bare TiN(100), reaction MoCl5 → MoCl4* + Cl* at a full inhibitor layer of butanoic acid (bound by nPrCOOH → C4H7O2* + ½ H2; 5.6 per nm²), 1.78 nm² cell, gas at 10 Pa; transition-state theory on optB88-vdW//r2SCAN+rVV10 (remark: not checked against measurements; a product has no bond to the surface, and might desorb; an unconfirmed saddle; each molecule is taken to wait as the bound ion; with estimated vibrations); log10 of the reverse rate constant in s⁻¹ (400 °C): 10.2
pristine W(110), reaction MoF6 → MoF5* + F* at a full inhibitor layer of butanethiol (bound by BuSH → C4H9S* + ½ H2; 6.1 per nm²), less one molecule per cell,, 1.48 nm² slab cell, gas phase at 10 Pa; transition-state theory on optB88-vdW//r2SCAN+rVV10 (remark: not checked against measurements; an unconfirmed saddle; the inhibitors move aside, over an unknown barrier; the reference layer relaxed to a lower form; with estimated vibrations); log10 of the reverse rate constant in s⁻¹ (400 °C): 8.8; log10 of the forward rate per site in s⁻¹, ignoring the reverse reaction (400 °C): 4.1